ωB97M-V//r²SCAN+rVV10 predicts that trisilylamine adsorbed on fluorinated monoclinic HfO2(001), with 7.6 bridging F per nm² (coverage 0.95 per nm², intact) (remark: not checked against measurements; one of several forms of this termination; the surface is metastable, as it has a lower form; at best metastable, as a reacted form is lower in r2SCAN+rVV10) has an adsorption energy (negative if bound) of -1.05 eV.

rev-vdW-DF2 predicts that a 3-atom Ni cluster on a free monolayer of MoS2, with one top S in 16 missing (lowest form found, unreacted with the surface) (remark: the same calculation in r2SCAN+rVV10 missed its lab check; the program warned about an electronic state) has a binding energy per atom against free atoms (positive if bound) of 3.99 eV.